Calculated properties

Within rev-vdW-DF2, ReNbSe2Te2 (P2/m) is found to have an average distance from the Re site to its 6 nearest neighbors of 2.676 Å.